{"formula": "cubic ordered W0.5Mo0.5", "sg": "Fd-3m", "xc": "r²SCAN", "phonon energy ħω below which 50% of the resistivity ρ(77 K) arises [meV]": 20}
{"formula": "monoclinic La5Ru2", "sg": "C2/c", "xc": "r²SCAN", "phonon energy ħω below which 50% of the resistivity ρ(77 K) arises [meV]": 7.1}
{"formula": "cubic La2Y2Rh3", "sg": "I2_13", "xc": "r²SCAN", "phonon energy ħω below which 50% of the resistivity ρ(77 K) arises [meV]": 5.9}
{"formula": "hexagonal HfAuGa", "sg": "P-6m2", "xc": "PBEsol+SOC", "phonon energy ħω below which 50% of the resistivity ρ(77 K) arises [meV]": 11}
{"formula": "CaNi2Ge2", "sg": "I4/mmm", "xc": "r²SCAN", "phonon energy ħω below which 50% of the resistivity ρ(77 K) arises [meV]": 10}
{"formula": "hexagonal Au2InGa2", "sg": "P6_3/mmc", "xc": "r²SCAN", "phonon energy ħω below which 50% of the resistivity ρ(77 K) arises [meV]": 7.3}
{"formula": "cubic perovskite BaNbO3", "sg": "Pm-3m", "xc": "r²SCAN", "phonon energy ħω below which 50% of the resistivity ρ(77 K) arises [meV]": 21}
{"formula": "orthorhombic Y2Rh2CuSi3", "sg": "Amm2", "xc": "r²SCAN", "phonon energy ħω below which 50% of the resistivity ρ(77 K) arises [meV]": 16}
{"formula": "orthorhombic HoPdSn", "sg": "Pnma", "xc": "r²SCAN", "phonon energy ħω below which 50% of the resistivity ρ(77 K) arises [meV]": 8.8}
{"formula": "o-MAX ScMo2AlC2", "xc": "r²SCAN", "phonon energy ħω below which 50% of the resistivity ρ(77 K) arises [meV]": 18}
{"formula": "cubic V6SnSb", "sg": "Pm-3", "xc": "r²SCAN", "phonon energy ħω below which 50% of the resistivity ρ(77 K) arises [meV]": 11}
{"formula": "Hf2NbC3", "sg": "P-3m1", "xc": "PBEsol+SOC", "phonon energy ħω below which 50% of the resistivity ρ(77 K) arises [meV]": 19}